Calculated properties

With r2SCAN, from the optical spectrum, we obtain for MgHf3N4 [P63/mmc] (wavelength: 633, thickness: 10) a plasma frequency ωp of the free electrons of 1.82 eV. Calculations on WC-type ruthenium monoboride with r2SCAN, from the optical spectrum yield a plasma frequency ωp of the free electrons of 5.98 eV. Calculations on CaAg4Au [F-43m] with r2SCAN, from the optical spectrum yield a plasma frequency ωp of the free electrons of 5.47 eV. Calculations on tantalum triselenide (TaSe3) [No. 62] with r2SCAN, from the optical spectrum yield a plasma frequency ωp of the free electrons of 4.83 eV. Calculations on Sc3O4 [No. 227] with r2SCAN, from the optical spectrum yield a plasma frequency ωp of the free electrons of 2.82 eV. With r2SCAN, from the optical spectrum, we obtain for K6AlO3 [P-1] (wavelength: 633, thickness: 10) a plasma frequency ωp of the free electrons of 1.98 eV. With r2SCAN, from the optical spectrum, we obtain for Mg5SiO4 [No. 166] a plasma frequency ωp of the free electrons of 4.93 eV. With r2SCAN, from the optical spectrum, we obtain for In2CdPtPd2 [No. 26] a plasma frequency ωp of the free electrons of 6.75 eV.